Simulation summary

According to RPBE, Mo occupying a Cu site at the coincidence-site-lattice Σ5 (310)[001] symmetric tilt boundary in θ-CuAl<sub>2</sub> (one solute atom per 0.91 nm²) (remark: not checked against measurements; a lower, rearranged form isn't counted; may depend strongly on the coverage) has an E<sub>seg</sub> at the most stable segregation site, relative to a substitutional site in bulk CuAl<sub>2</sub> (negative if bound) of -0.05 eV.
At the rev-vdW-DF2 level, Ag substituting for Al at the coincidence interface of Al-terminated θ-CuAl2(001) with two sheets of graphene (one solute atom per 1.08 nm², matched at 3:20 surface cells, rotated by 15°, graphene strained by 3.5% and -0.4%) (remark: not checked against measurements; an idealized interface, with no sites tried inside the graphene) shows an E<sub>seg</sub> at the most stable segregation site, relative to a substitutional site in bulk CuAl<sub>2</sub> (negative if bound) of -0.24 eV.
According to r²SCAN, Al substituting for Cu at the coincidence interface of Al-terminated θ-CuAl2(001) with Ta-terminated WC-type TaN(0001) (substituting for Cu 3.1 Å from the interface plane, one antisite atom per 1.08 nm², matched at 3:15 surface cells, rotated by 15°, TaN strained by 0.1% and -3.7%) (remark: not checked against measurements; an idealized interface, with no sites tried inside the TaN) has a segregation energy from substitutional solution in the CuAl<sub>2</sub> bulk (negative when the solute is bound) of -0.24 eV.
At the RPBE level, Ti_Al at the Al-terminated θ-CuAl<sub>2</sub>(001)/TiN(001) coincidence interface (one solute atom per 0.72 nm², matched at 1:4 surface cells, rotated by 0°, TiN strained by 0.3% and 0.3%) (remark: not checked against measurements; an idealized interface, with no sites tried inside the TiN) shows an E<sub>seg</sub> at the most stable segregation site, relative to a substitutional site in bulk CuAl<sub>2</sub> (negative if bound) of -0.16 eV.
According to r²SCAN, Al-terminated θ-CuAl<sub>2</sub>(001)/O-terminated α-quartz SiO<sub>2</sub>(0001) coincidence interface with Co on the Al site (substituting for Al 1.7 Å from the interface plane, one solute atom per 1.08 nm², matched at 3:5 surface cells, rotated by 15°, SiO2 strained by 3.5% and -0.4%) (remark: not checked against measurements; an idealized interface, with no sites tried inside the SiO2; the partner has distorted; may depend strongly on the coverage; the solute relaxes over 1 Å off that site) has a segregation energy from substitutional solution in the CuAl<sub>2</sub> bulk (negative when the solute is bound) of -0.61 eV.